{"formula": "Co3AlFe2", "sg": "P-3m1", "xc": "DFT-PBEsol", "total magnetic moment per atom [μB/atom]": 1.6}
{"formula": "LuYO₂F₂", "sg": "R3m", "case": "sulfur substituting for fluorine (next to 3 F, 1 Lu, 3 O and 3 Y), 1/8 substitution", "xc": "DFT-PBE", "net spin magnetic moment per cell [μB]": 1, "largest on-site spin moment [μB]": 0.527}
{"formula": "ScInAl₂N₄", "sg": "Imma", "case": "(110) surface plane, 10.8-Å-thick slab", "xc": "MACE-MPA-0 (machine-learned potential)", "surface energy per unit area [J/m²]": 0.8}
{"formula": "Al₃InP₂Sb₂", "sg": "Cm", "case": "(010) surface plane, 8.4-Å-thick slab", "xc": "DFT (r2SCAN)", "remark": "doubtful: it includes the strain energy of another functional's geometry", "surface energy per unit area [J/m²]": 0.7}